## CuRuO(AsO4) [P-1]
r²SCAN shifted to the HSE06 gap results
refractive index extrapolated to infinite wavelength: 2.83
optical dielectric constant: 8.14
index of refraction at 589 nm: 3.11
static electronic birefringence: 0.913
birefringence Δn at 589 nm: 1.774
energy at which direct absorption first reaches 1 per micrometre: 1.60 eV

## Cs8Br3Cl4 [C2/m]
r²SCAN+rVV10 shifted to the HSE06 gap results
refractive index extrapolated to infinite wavelength: 1.85
optical dielectric constant: 3.43
index of refraction at 589 nm: 1.36
static electronic birefringence: 0.046
birefringence Δn at 589 nm: 0.035
energy at which direct absorption first reaches 1 per micrometre: 0.80 eV

## KPbFeOF6 [P21/m]
r²SCAN+U shifted to the HSE06 gap results
refractive index extrapolated to infinite wavelength: 1.57
optical dielectric constant: 2.48
index of refraction at 589 nm: 1.60
static electronic birefringence: 0.049
birefringence Δn at 589 nm: 0.052
V-number: 36

## K2Cr2UTe6 [C2/m]
r²SCAN+rVV10 shifted to the HSE06 gap results
refractive index extrapolated to infinite wavelength: 2.76
optical dielectric constant: 7.66
index of refraction at 589 nm: 3.15
static electronic birefringence: 0.489
birefringence Δn at 589 nm: 0.762
energy at which direct absorption first reaches 1 per micrometre: 1.37 eV

## LaCeAg2O2Se2 [P4mm]
r²SCAN shifted to the HSE06 gap results
refractive index extrapolated to infinite wavelength: 2.37
optical dielectric constant: 5.62
index of refraction at 589 nm: 2.47
static electronic birefringence: 0.026
birefringence Δn at 589 nm: 0.047
energy at which direct absorption first reaches 1 per micrometre: 2.88 eV

## Cs3Ca2Cl6 [I4/mmm]
r²SCAN+rVV10 shifted to the HSE06 gap results
refractive index extrapolated to infinite wavelength: 1.77
optical dielectric constant: 3.15
index of refraction at 589 nm: 2.08
static electronic birefringence: 0.067
birefringence Δn at 589 nm: 0.283
energy at which direct absorption first reaches 1 per micrometre: 1.61 eV

## Rb4CmF10 [P-1]
r²SCAN shifted to the HSE06 gap results
refractive index extrapolated to infinite wavelength: 1.68
optical dielectric constant: 2.84
index of refraction at 589 nm: 1.63
static electronic birefringence: 0.114
birefringence Δn at 589 nm: 0.636
energy at which direct absorption first reaches 1 per micrometre: 1.24 eV

## MgVO3 [P-1]
r²SCAN+U shifted to the HSE06 gap results
refractive index extrapolated to infinite wavelength: 2.12
optical dielectric constant: 4.49
index of refraction at 589 nm: 2.19
static electronic birefringence: 0.285
birefringence Δn at 589 nm: 0.332
V-number: 16